Simulation summary

Calculations on Ba2TiTaO6 in P4/mmm with PBE yield an enthalpy of formation of -3.02 eV atom⁻¹.
Calculations on RuIn3 in P42/mnm (under uniaxial strain of +1.5% in the [110] direction) with PBE yield an elastic strain energy of 1.887 meV atom⁻¹ and a uniaxial tensile stress (negative in compression) of 1.758 GPa.
Calculations on Cs4TiGeCl12 in R-3m with PBEsol yield an elastic tensor component C33 of 21.09 GPa, an elastic tensor component C44 of 5.51 GPa, a polycrystalline Poisson's ratio ν (Hill average) of 0.273, a longitudinal acoustic velocity (polycrystalline average) of 2.409 km s⁻¹, an isotropic aggregate VS of 1.345 km s⁻¹ and a Debye temperature from elastic constants of 144.3 K.
With RPBE, we obtain for Sn3Ge3N8 in C2 (under uniaxial strain of +1% in the [100] direction) a calculated electronic band gap of 0.63 eV.
With r2SCAN, we obtain for chalcopyrite lithium indium ditelluride in I-42d an incompressibility of 26 GPa.
With PBEsol, we obtain for NbW3 in Cmmm ((001) plane strained biaxially by +3%) a cell volume per atom of 16.6 A^3/atom.
With PBE, we obtain for MgZnO2 in Pmc21 a relative energy E_rel (reference: P3m1 ordering) of -2.267 meV atom⁻¹.
With PBE, we obtain for Al5InN6 in P31m a frequency of the lowest Γ-point optical mode (negative values denote imaginary frequencies) of 168.2 cm^-1.